First-principles data

crystal, system, method, remark, result
adsorbate-free anatase TiO2(001), "etch step NF3(g) → 2 F (each on 1 Ti) + NF (on 1 O), with the surface's Ti-O and Ti-O parted (NF3 breaking its N-F bond), 1.28 nm² cell", transition-state theory on rev-vdW-DF2//r2SCAN+rVV10, "not checked against measurements; the surface is metastable, as it has a lower form", "log10 of the rate of crossing the barrier in s⁻¹ (from the gas at 1 Torr, per free site, 25 °C) 0.7; log10 of the rate of crossing the barrier in s⁻¹ (from the gas at 1 Torr, per free site, 250 °C) 0.9; log10 of the rate of crossing the barrier in s⁻¹ (from the gas at 1 Torr, per free site, 600 °C) 1.2; log10 of the rate constant of crossing the barrier in s⁻¹ (from the adsorbed state, 25 °C) 8.8; log10 of the rate constant of crossing the barrier in s⁻¹ (from the adsorbed state, 250 °C) 10.1"
α-cristobalite SiO2(101) with a single-silanol density of 4.9 nm⁻², "reaction O-SiH2(NHtBu)* + H2O2 → O-SiH(NHtBu)(OH)* + H2O (oxidant's insertion; following O-H* + SiH2(NHtBu)2 → O-SiH2(NHtBu)* + tBuNH2; the grafted Si is bonded to one O of the surface), 1.63 nm² cell", transition-state theory on HSE06-D3(BJ)//r2SCAN+rVV10, not checked against measurements, "log10 of the rate of crossing the barrier in s⁻¹ (from the gas at 1 Torr, per free site, 100 °C) -10.7; log10 of the rate of crossing the barrier in s⁻¹ (from the gas at 1 Torr, per free site, 200 °C) -8.3; log10 of the rate of crossing the barrier in s⁻¹ (from the gas at 1 Torr, per free site, 300 °C) -6.6; log10 of the rate of crossing the barrier in s⁻¹ (from the gas at 1 Torr, per free site, 400 °C) -5.4; log10 of the rate constant of crossing the barrier in s⁻¹ (from the adsorbed state, 100 °C) -9.0; log10 of the rate constant of crossing the barrier in s⁻¹ (from the adsorbed state, 200 °C) -4.6"
unpassivated Cu(110) surface, "reaction H2 → H* + H* (dissociative adsorption), 1.08 nm² cell", transition-state theory on rev-vdW-DF2//r2SCAN+rVV10, r2SCAN+rVV10 missed its lab check on barriers, "log10 of the rate of crossing the barrier in s⁻¹ (from the gas at 1 Torr, per free site, 100 °C) -2.0; log10 of the rate of crossing the barrier in s⁻¹ (from the gas at 1 Torr, per free site, 200 °C) -0.7; log10 of the rate of crossing the barrier in s⁻¹ (from the gas at 1 Torr, per free site, 300 °C) 0.2; log10 of the rate of crossing the barrier in s⁻¹ (from the gas at 1 Torr, per free site, 400 °C) 0.8"
"H-saturated Ge(100)-(2×1) dimer surface, one H per dimer atom", "reaction Ge-H* + AlCl3 → Ge-Cl* + AlHCl2 (ligand's swap with surface hydrogen), 1.28 nm² cell", transition-state theory on HSE06-D3(BJ)//r2SCAN+rVV10, not checked against measurements; the products lie above the transition state, "log10 of the rate of crossing the barrier in s⁻¹ (from the gas at 1 Torr, per free site, 200 °C) 3.3; log10 of the rate of crossing the barrier in s⁻¹ (from the gas at 1 Torr, per free site, 300 °C) 3.0; log10 of the rate of crossing the barrier in s⁻¹ (from the gas at 1 Torr, per free site, 400 °C) 2.8; log10 of the rate constant of crossing the barrier in s⁻¹ (from the adsorbed state, 100 °C) 1.8; log10 of the rate constant of crossing the barrier in s⁻¹ (from the adsorbed state, 200 °C) 4.1; log10 of the rate constant of crossing the barrier in s⁻¹ (from the adsorbed state, 300 °C) 5.6"